DFT results

Our DFT code (r2SCAN) predicts that GaAs, doped with 10^17.3 cm⁻³ Be, grown at 500 °C with anion share 0.65 (remark: an upper limit) has a log10 of the compensating charge density in cm⁻³ of 12. r2SCAN+rVV10 gives rhombohedral Tl2ZrB6O12 (No. 148) a computed minimum direct band gap of 5.14 eV. HSE06 gives rhombohedral Y2GeI2 (No. 166) a computed VBM–CBM gap of 0.6 eV. r2SCAN+rVV10 gives trigonal BiIO6 (No. 149) an average volume per atom of 15 A^3/atom. r2SCAN gives L21 ScNi2In a mass per unit volume of 7.65 g/cm³, a ΔE vs. competing phases of 7 meV/atom, a cohesive energy of 4.39 eV atom⁻¹ and a total density of states (TDOS) at E_F of 0.58 per eV per atom. PBE barriers and bonds in kinetic Monte Carlo predicts that Ag on Ag(100), at 300 K and 0.5 ML/s has a log₁₀ of the island number density in cm⁻² of 12.54 and a bare seed fraction at 1 ML of 9.77 %. r2SCAN+rVV10 gives a Ruddlesden-Popper Rb3Cd2Cl7(001) slab a VBM depth below vacuum (semi-local functional) of 6.42 eV and an electron affinity (semilocal DFT) of 3.20 eV. VASP (PBE, half hole) gives the dimerized H3CO-Si(O)(O)-O-Si-OH surface subjected to +0.5% strain an O 1s BE shift of 1.35 eV, a Si(2p) core-electron binding energy shift at the left atom of 3.86 eV and a 2p core-level shift (CLS) of the right-hand silicon atom of 1.84 eV. r2SCAN+rVV10 gives triclinic CrUO5(SO4) (No. 2) a ΔH_f of -2.1 eV atom⁻¹. Our DFT code (LDA) gives the Pt/P/3-layer GaP/Si(110) stack an n-type barrier height φ_Bn of 0.815 eV, a base-10 logarithm of the density of mid-gap states of 13.32 per eV and cm² and a work per unit area to separate the interface into two free surfaces of 2.05 J m-2. r2SCAN gives tetragonal ZrNbSn (No. 139) an average volume per atom of 21 A^3/atom. the study of doping limits (r2SCAN, against HSE06's band edges) gives BaAg2SiSe4 (I-42m) an n-type doping limit below the conduction band minimum of 0.87 eV.